Computed values

HgGa₂Se₂ (R3̄m), mobile electrons by HSE06 with spin–orbit coupling → highest power factor normalised by the relaxation time at 300 K 9.5 ×10¹⁰ W/(m K² s), highest power factor normalised by the relaxation time at 600 K 36 ×10¹⁰ W/(m K² s), highest power factor normalised by the relaxation time at 900 K 74 ×10¹⁰ W/(m K² s)